Computed values

solid Mn(C7H11)(PMe3)(CO)2 (C7H11 has SMILES C=C(C)[CH-]C(=C)C), molecular solid crystallizing in Pnma with 4 formula units in the primitive cell | rev-vdW-DF2 (remark: this method missed its lab check on differences between like compounds; probably too high, as the crystal has no thermal expansion or disorder; a very soft mode may overstate the entropy and pressure) | Δ_subS at 298 K and 1 bar 229 J/(mol K)
solid Fe(C14H15)(C5Me5) (C14H15 has SMILES Cc1c2c(c(C)[c-]3cccc13)CCC2), molecular solid, space group: P-1, formula units per primitive cell: 2 | rev-vdW-DF2 (remark: this method missed its lab check on differences between like compounds; probably too high, as the crystal has no thermal expansion or disorder) | Δ_subS at 298 K and 1 bar 240 J/(mol K)